Calculated properties

Calculations on Ba6N2AsP (Fm-3m) with PET-OMAD-S+D3(BJ) (machine-learned potential) yield a G_VRH of 32.49 GPa, a modulus of elasticity (Hill average) of 79.82 GPa, a highest Γ-point phonon frequency of the simulation cell of 429.9 cm^-1, a Poisson's ratio νH in the Hill approximation of 0.229, a speed of sound (longitudinal, polycrystalline) of 4.120 km s⁻¹ and a transverse elastic wave velocity in the polycrystal of 2.444 km s⁻¹.
With LAK, we obtain for BaPbSn2O6 (#225) a G_VRH of 100.7 GPa and a modulus of elasticity (Hill average) of 251.5 GPa.